- Hf2Zr2Mo3Mn5 (P-6m2): r²SCAN shear modulus of elasticity 69 GPa, E-modulus 173 GPa
- Mn3Fe3Si2B (P-62m): r²SCAN net magnetization 1.80 μB per atom
- Na4CdOF4 (P4/mmm): r²SCAN formation energy -2.60 eV atom⁻¹
- Y2Mg3P4 (P2_1/c): r²SCAN+rVV10 net magnetization 0.00 μB per atom
- BeSnBi2 (P-1): r²SCAN+rVV10 formation energy 0.08 eV atom⁻¹
- BeMnO2 (Pna21): r²SCAN+U incompressibility 163 GPa
- SrMn2Co2Al2Ge2 (I4mm): r²SCAN incompressibility 75 GPa
- ScFeAl (Imma), double counting: fixed, bands: r2scan, kelvin: 600: r²SCAN+DMFT at 600 K with a fixed double counting, paramagnetic paramagnetic DMFT band gap 0.0 eV, maximum persistent local magnetic moment along one axis in the paramagnetic state (DMFT) 1.10 μB, maximum root-mean-square z component of the instantaneous local moment in DMFT 2.01 μB
- NbCo2As3 (P-6m2): r²SCAN+rVV10 mean atomic volume 14.8 Å^3/atom
- AuCrF7 (P21): r²SCAN+U+rVV10 mean atomic volume 13.6 Å^3/atom
- YBiCo2Se5 (P2_1/m): r²SCAN+U+rVV10 mean atomic volume 24.8 Å^3/atom
- CuSnCl3 (R3c): r²SCAN formation energy -0.88 eV atom⁻¹
- SrNb2O5 (P2/m): r²SCAN ρ_calc 5.56 g cm⁻³, E_compound − E_competing phases 21 meV/atom, electronic density of states at the Fermi level N(EF) 0.16 per eV per atom
- Sc2SnSe5 (P-1): r²SCAN+rVV10 mean atomic volume 24.9 Å^3/atom
- LaNb3Ga2B4 (P2/c): r²SCAN net magnetization 0.00 μB per atom
- ScAl2N3 (P3m1): r²SCAN mean atomic volume 10.8 Å^3/atom